1. Si$_2$H$_6$* → 2 SiH$_3$* on acac-precovered Ir(111) (3.1 acac/nm²), 1.61 nm² cell, acac: acetylacetonate: harmonic transition-state theory on RPBE//rev-vdW-DF2 (remark: it may split as it lands; the layer has a lower arrangement that the search missed; the layer rearranges into a higher form than its reference, and a lower one may exist; the search may have missed a lower arrangement of the layer; the path may rise further; only an estimate, as no saddle converged; the reactant is unbound in this method, so this means little) log₁₀ of the forward rate constant k$_f$ (s⁻¹) at 200 °C -5.4, log₁₀ of the forward rate constant k$_f$ (s⁻¹) at 300 °C -2.6, log₁₀ of the forward rate constant k$_f$ (s⁻¹) at 400 °C -0.6
2. elementary step CH$_3$CH$_2$I* ⟶ CH$_2$CH$_2$I* + H* on a Ru(0001) surface precovered with hexafluoroacetylacetonate at 1.3 nm⁻², 1.59 nm² cell, hfac: hexafluoroacetylacetonate: harmonic transition-state theory on RPBE//rev-vdW-DF2 (remark: may be too fast, as any rise to the separated fragments isn't counted; a reactant or product has no intact minimum; further bonds break past the saddle) log₁₀ of the forward rate constant k$_f$ (s⁻¹) at 200 °C 11.3, log₁₀ of the forward rate constant k$_f$ (s⁻¹) at 300 °C 11.7, log₁₀ of the forward rate constant k$_f$ (s⁻¹) at 400 °C 11.9
3. bond-breaking step MoO$_2$I$_2$* → MoOI$_2$* + oxygen adatom on molybdenum (321) with a preadsorbed CH$_3$ density of 7.2 nm⁻², surface cell area 1.11 nm²: harmonic transition-state theory on r²SCAN+rVV10//rev-vdW-DF2 (remark: the same calculation in rev-vdW-DF2 missed its lab check on clean surfaces' barriers; the layer rearranges into a higher form than its reference, and a lower one may exist; the saddle has no imaginary mode on a rigid slab; the search may have missed a lower arrangement of the layer; may be too fast, as any rise to the separated fragments isn't counted) log₁₀ of the forward rate constant k$_f$ (s⁻¹) at 200 °C 7.2, log₁₀ of the forward rate constant k$_f$ (s⁻¹) at 300 °C 8.1, log₁₀ of the forward rate constant k$_f$ (s⁻¹) at 400 °C 8.7
4. CFO* → CO* + F* on Rh(100): harmonic transition-state theory on RPBE//rev-vdW-DF2 (remark: the saddle is mainly another motion than the bond's breaking) log₁₀ of the forward rate constant k$_f$ (s⁻¹) at 200 °C 11.5, log₁₀ of the forward rate constant k$_f$ (s⁻¹) at 300 °C 11.9, log₁₀ of the forward rate constant k$_f$ (s⁻¹) at 400 °C 12.2, log10 of the site-normalized backward rate constant in s⁻¹ at unit coverages, 300 °C 2.4
5. the reaction Ru(CH3)F4* → RuF4* + CH3* on Al/Ru-terminated RuAl(110): harmonic transition-state theory on r²SCAN+rVV10//rev-vdW-DF2 (remark: the same calculation in rev-vdW-DF2 missed its lab check on barriers; the barrier may be far too high, as the top wasn't joined to the reactant; no saddle, as the path falls straight to the products; the slab's lower magnetic state isn't used) log₁₀ of the forward rate constant k$_f$ (s⁻¹) at 200 °C 8.5, log₁₀ of the forward rate constant k$_f$ (s⁻¹) at 300 °C 9.1, log₁₀ of the forward rate constant k$_f$ (s⁻¹) at 400 °C 9.6
6. TiF$_4$(ads) → TiF$_3$(ads) + F(ads) on C54-TiSi$_2$(131) (Si/Ti termination, a < b < c): harmonic transition-state theory on RPBE//rev-vdW-DF2 (remark: the barrier may be too low, as DFT didn't follow the whole path) log₁₀ of the forward rate constant k$_f$ (s⁻¹) at 200 °C 10.7, log₁₀ of the forward rate constant k$_f$ (s⁻¹) at 300 °C 11.0, log₁₀ of the forward rate constant k$_f$ (s⁻¹) at 400 °C 11.3, log10 of the site-normalized backward rate constant in s⁻¹ at unit coverages, 300 °C 2.8, log10 of the reaction probability per gas-surface collision at 300 °C 0.0
7. splitting of chemisorbed AlF$_2$I into adsorbed AlFI and a fluorine adatom on Al-terminated NiAl(100): harmonic transition-state theory on optB88-vdW//rev-vdW-DF2 (remark: the same calculation in rev-vdW-DF2 missed its lab check on barriers) log₁₀ of the forward rate constant k$_f$ (s⁻¹) at 200 °C 7.8, log₁₀ of the forward rate constant k$_f$ (s⁻¹) at 300 °C 8.8, log₁₀ of the forward rate constant k$_f$ (s⁻¹) at 400 °C 9.4, log10 of the site-normalized backward rate constant in s⁻¹ at unit coverages, 300 °C 9.3, log10 of the reaction probability per gas-surface collision at 300 °C 0.0
8. scission of surface-bound (CH$_3$)$_3$CNH$_2$ into surface-bound CH$_3$C(CH$_3$)CH$_3$ and NH$_2$ on the Hf/N termination of HfN(100): harmonic transition-state theory on rev-vdW-DF2 (remark: this method missed its lab check on barriers) log₁₀ of the forward rate constant k$_f$ (s⁻¹) at 200 °C 1.0, log₁₀ of the forward rate constant k$_f$ (s⁻¹) at 300 °C 3.2, log₁₀ of the forward rate constant k$_f$ (s⁻¹) at 400 °C 4.7, log10 of the site-normalized backward rate constant in s⁻¹ at unit coverages, 300 °C -4.5, log10 of the reaction probability per gas-surface collision at 300 °C -3.2
9. RhCl₃* ⟶ RhCl₂* + Cl* on a 8.2 nm⁻² I-precovered, Si-terminated RhSi(011) surface (MnP type, b < a < c), surface cell area 1.58 nm²: harmonic transition-state theory on optB88-vdW//rev-vdW-DF2 (remark: the same calculation in rev-vdW-DF2 missed its lab check on clean surfaces' barriers; the layer rearranges into a higher form than its reference, and a lower one may exist; the saddle has no imaginary mode on a rigid slab; may be too fast, as any rise to the separated fragments isn't counted) log₁₀ of the forward rate constant k$_f$ (s⁻¹) at 200 °C 5.7, log₁₀ of the forward rate constant k$_f$ (s⁻¹) at 300 °C 7.0, log₁₀ of the forward rate constant k$_f$ (s⁻¹) at 400 °C 7.8
10. the reaction SiIN(CH3)2* → SiN(CH3)2* + I* on Si/Ti-terminated Ti5Si3(0001): harmonic transition-state theory on r²SCAN+rVV10//rev-vdW-DF2 (remark: the same calculation in rev-vdW-DF2 missed its lab check on barriers; run without spin, with rev-vdW-DF2's change with spin added; the program warned about an electronic state) log₁₀ of the forward rate constant k$_f$ (s⁻¹) at 200 °C 1.3, log₁₀ of the forward rate constant k$_f$ (s⁻¹) at 300 °C 3.3, log₁₀ of the forward rate constant k$_f$ (s⁻¹) at 400 °C 4.7, log10 of the site-normalized backward rate constant in s⁻¹ at unit coverages, 300 °C -5.7
11. reaction Al(CH3)2(Cp)* → Al(CH3)2* + (Cp)* on Al-terminated Ni2Al3(10-11): harmonic transition-state theory on RPBE//rev-vdW-DF2 (remark: an adsorbate's ring lies on the surface, and has nearly left its metal) log₁₀ of the forward rate constant k$_f$ (s⁻¹) at 200 °C 13.0, log₁₀ of the forward rate constant k$_f$ (s⁻¹) at 300 °C 13.1, log₁₀ of the forward rate constant k$_f$ (s⁻¹) at 400 °C 13.1